Calculated properties

InTe, 2D slab by PET-OMAD-S (machine-learned potential) => mean in-plane Young's modulus of the sheet 40.27 N/m
CoNd2O4 [I4/mmm] by DFT (PBE) => largest spin moment on one atom 2.944 μB
BiPtY [F-43m] by r2SCAN meta-GGA (remark: without LO-TO splitting) => highest zone-center phonon 162 cm⁻¹
InB2N3 [Fmm2] by rev-vdW-DF2 => density 4.027 g/cm³, mean distance to the nearest neighbour 1.534 Å, lattice constant a 2.725 Å, lattice constant b 6.985 Å, lattice constant c 15.47 Å, mean distance from the In site to its 3 nearest neighbours 2.012 Å